First-principles data

Q: What does r²SCAN on HSE06 geometries give for the aluminum vacancy (VAl) in sapphire (Al2O3) (charge 0, spin 3/2, about C3 symmetry, nucleus: O with 3 Al at 1.87 to 1.94 Å, with the most spin, mean of 3 alike) (remark: the ground state is unsure)?
A: The quadrupole coupling eQVzz/h of ¹⁷O is -11.4 MHz and the net spin on the atom (in its Voronoi cell) is 0.700 electrons.

Task: estimate the r²SCAN on HSE06 geometries result for B on Si's site next to P on Si's site in α-quartz SiO2 [P3221] (charge -1, spin 1/2, about C1 symmetry, nucleus: O with 1 P at 1.61 Å and 1 Si at 1.62 Å, 1.61 Å from the atom with the most spin, the lower in isotropic coupling's size of 2 such) (remark: this charge is never the stable one).
Answer: quadrupole coupling eQVzz/h of ¹⁷O -7.63 MHz and net spin on the atom (in its Voronoi cell) 0.019 electrons

Q: What does r²SCAN on HSE06 geometries give for nitrogen on the oxygen site (NO) in o-HfO2 [#29] (charge 0, spin 1/2, on the O site with 3 Hf at a mean 2.10 Å, about C1 symmetry, nucleus: O with 3 Hf at 2.04 to 2.16 Å, 2.67 Å from the atom with the most spin) (remark: the electron may be partly the host's own)?
A: The quadrupole coupling eQVzz/h of ¹⁷O is 1.71 MHz and the net spin on the atom (in its Voronoi cell) is 0.047 electrons.

Task: estimate the r²SCAN on HSE06 geometries result for the hydrogen-hydrogen pair (H_i–H_i) in rutile TiO2 (charge 0, spin 1, about C1 symmetry, nucleus: O with 3 Ti at 1.87 to 2.03 Å, 5.85 Å from the atom with the most spin) (remark: the sign means little, as η is near 1).
Answer: quadrupole coupling eQVzz/h of ¹⁷O 1.27 MHz